Simulation summary

PdRhTiSe4 in Cm was studied in r²SCAN, where its ρ × λ (worst axis) equals 33.7 ×10⁻¹⁶ Ω m². tetragonal Ca₂La₂CuTi₃O₁₂ in P4/mmm, tetragonal was studied in r2SCAN+U, where its energy above the convex hull equals 62 meV per atom and its mass density equals 5.08 g/cc.